We ran r2SCAN on HSE06 geometries on Li on the Ga site in wurtzite GaN [P63mc] (charge +1, spin 3/2, about Cs symmetry, nucleus: Ga with 4 N at 1.93 to 1.95 Å, 1.95 Å from the atom with the most spin, mean of 2 alike) (remark: a lower, rearranged state exists; the ground state is unsure) and found that its e²qQ/h for ⁶⁹Ga is 10.9 MHz and its spin density integrated over the atom's Voronoi cell is -0.006 electrons.